According to CCSD(T)//ωB97X-D3(BJ), the gas-phase dissociation BaI2 → BaI + I (remark: not checked against measurements) has a bond dissociation energy (BDE) at 0 K of 3.72 eV.
At the transition-state theory on rev-vdW-DF2//r2SCAN+rVV10 level, MoCl5 adsorbed on a full inhibitor layer of butyl(dimethylamino)dimethylsilane (bound by SiMe2(nBu)(NMe2) + H* → SiC6H15* + C2H7N; 2.1 per nm²), less one molecule per cell, on amorphous SiO2 with 4.1 OH per nm² (1.45 nm² cell) (remark: not checked against measurements; one patch of a glass that a learned potential made; the slab has a lower form; with estimated vibrations) shows an activation energy of non-dissociative desorption at 400 °C (Arrhenius) of 0.48 eV, a decadic logarithm of the molecular desorption rate constant in s⁻¹ at 250 °C of 11.9 and a decadic logarithm of the molecular desorption rate constant in s⁻¹ at 400 °C of 13.0.